First-principles data

[PBEsol on HSE06 geometries] SiO2 on Si(001) under 1.5% biaxial tension, interstitial H (charge +1; 4.7 Å into the amorphous SiO2 from the interface; nearest its centre are H at 0.0 Å, O at 1.0 Å and O at 1.4 Å) in a stack (remark: atoms' shifts narrowly missed their lab check; one small model of the interface): initial-state O 1s XPS shift produced by the defect at a single atomic site 1.0 Å from its center = 2.99 eV, initial-state O 1s XPS shift produced by the defect at a single atomic site 1.4 Å from its center = 1.86 eV, initial-state Si 2p XPS shift produced by the defect at a single atomic site 2.3 Å from its center = 1.47 eV, initial-state O 1s XPS shift produced by the defect at a single atomic site 2.3 Å from its center = 1.31 eV, defect-induced Si 2p core-level binding energy shift (initial-state approximation, single atom at 2.4 Å from the defect centre, lower-valued of 2 groups there) = 1.25 eV, initial-state Si 2p core-level shift (CLS) in binding energy due to the defect for a single atom at 2.4 Å from its centre (higher in value of 2 inequivalent sites there) = 1.40 eV
[PBEsol on HSE06 geometries] a-HfO2/a-SiO2 stack, O vacancy (charge -2; 3.1 Å into the amorphous SiO2 from the interface; nearest its centre are Si at 1.6 Å, Si at 1.8 Å and O at 2.2 Å) in a stack (remark: atoms' shifts narrowly missed their lab check; one small model of the interface): initial-state O 1s XPS shift produced by the defect at a single atomic site 3.5 Å from its center = -0.53 eV, initial-state Si 2p XPS shift produced by the defect at a single atomic site 3.6 Å from its center = -0.85 eV, defect-induced O 1s core-level binding energy shift (initial-state approximation, single atom at 3.6 Å from the defect centre, lower-valued of 2 groups there) = -0.92 eV, initial-state O 1s core-level shift (CLS) in binding energy due to the defect for a single atom at 3.6 Å from its centre (higher in value of 2 inequivalent sites there) = -0.73 eV, initial-state O 1s XPS shift produced by the defect at a single atomic site 3.7 Å from its center = -0.53 eV
[PBEsol on HSE06 geometries] a-SiO2/a-InGaZnO4 stack, Ga vacancy with added H (charge 0; 2.8 Å into the amorphous InGaZnO4 from the interface; nearest its centre are H at 0.6 Å, O at 1.4 Å and O at 1.9 Å) in a stack (remark: atoms' shifts narrowly missed their lab check; one small model of the interface; includes a wider rearrangement of the stack): initial-state O 1s XPS shift produced by the defect at a single atomic site 1.4 Å from its center = 0.46 eV, initial-state O 1s XPS shift produced by the defect at a single atomic site 1.9 Å from its center = -0.62 eV, initial-state O 1s XPS shift produced by the defect at a single atomic site 2.2 Å from its center = 2.17 eV, initial-state O 1s XPS shift produced by the defect at a single atomic site 2.3 Å from its center = 1.74 eV, initial-state Zn 2p XPS shift produced by the defect at a single atomic site 2.8 Å from its center = 0.22 eV, initial-state In 3d XPS shift produced by the defect at a single atomic site 2.9 Å from its center = 0.72 eV